DFT results

[optB88-vdW] CsCl2 (I4/mmm), -1% [100] uniaxial strain: V/N = 37.2 Å3/atom
[DFT-r2SCAN] hafnium disulphide (HfS2) (P21/c): V/N = 20.2 Å3/atom